Simulation summary

Crystal & Space group & Case & Method & E$_{vac}$ − E$_{F}$ [eV] \\
\hline
D023 TiAl3 & I4/mmm & (114) surface & r2SCAN & 4.37 \\
Co2BeSi & Fm-3m & (210) surface & r2SCAN & 4.64 \\
Ca2Ta4C5 & P-3m1 & (0001) surface & r2SCAN & 3.81 \\
AlGa$_{2}$Ni$_{2}$ & P$\bar{3}$m1, no. 164 & (01$\bar{1}$2)-oriented surface, no spin & PBEsol & 4.79 \\
Re$_{3}$B$_{4}$ & P$\bar{3}$m1, no. 164 & (10$\bar{1}$2)-oriented surface & r2SCAN & 4.96 \\
TaSr$_{2}$O$_{4}$ & I4/mmm, no. 139 & (001)-oriented surface & r2SCAN & 2.60 \\
Cu$_{4}$LaBa$_{2}$ & R$\bar{3}$m, no. 166 & (0001)-oriented surface & r2SCAN+rVV10 & 2.62 \\
LuTe2 & P-3m1 & (0001) surface & rev-vdW-DF2 & 5.90 \\
Ti$_{7}$Ga$_{4}$O$_{16}$ & R$\bar{3}$m, no. 166 & (0001)-oriented surface & r2SCAN & 4.74 \\
Al$_{2}$BeCo$_{3}$ & P4/mmm, no. 123 & (110)-oriented surface, no spin & r2SCAN & 4.85 \\
Ni$_{3}$Hf$_{2}$Si$_{4}$ & Cmce, no. 64 & (101)-oriented surface, no spin & r2SCAN & 4.45 \\
Sn$_{3}$Ba$_{9}$Na$_{2}$O$_{4}$ & Cmmm, no. 65 & (021)-oriented surface & r2SCAN+rVV10 & 2.17 \\